DFT results

r2SCAN+rVV10 gives the reaction MoO2Cl2 → MoOCl2* + O* (dissociative adsorption) on clean Ru(0001) (periodic surface cell, 1.01 nm²) (remark: the saddle covers only a later part of the step; the saddle may be that of another motion) a Mo-O distance at the transition state (a bond that the reaction breaks) of 3.04 Å and a lower bound on the transition state's imaginary frequency of 55 cm-1. r2SCAN+rVV10 gives the reaction Mo(NMe2)4 → Mo(NMe2)3* + NMe2* (with further changes of bonds; Mo(NMe2)4 = tetrakis(dimethylamido)molybdenum) on OH-terminated wz-CoO(0001), 5.7 bridge-bonded OH per nm², a model for cobalt's native oxide (simulation cell cross-section 1.40 nm²) a Mo-O distance at the transition state (a bond that the reaction forms) of 2.09 Å, a N-Co distance at the transition state (a bond that the reaction forms) of 2.05 Å, a Mo-N distance at the transition state (a bond that the reaction breaks) of 2.99 Å and a lower bound on the transition state's imaginary frequency of 87 cm-1. r2SCAN+rVV10 gives the reaction Mo(CO)6 → Mo(CO)5* + CO on amorphous Ta2O5 with 4.7 OH per 100 Å² of surface (simulation cell cross-section 1.27 nm²) (remark: one patch of a glass that a learned potential made; the slab has a lower form) a Mo-O distance at the transition state (a bond that the reaction forms) of 2.70 Å, a Mo-C distance at the transition state (a bond that the reaction breaks) of 2.80 Å, a lower bound on the transition state's imaginary frequency of 101 cm-1 and a zero-point correction to the transition-state energy (relative to the separated reactants) of -0.02 eV.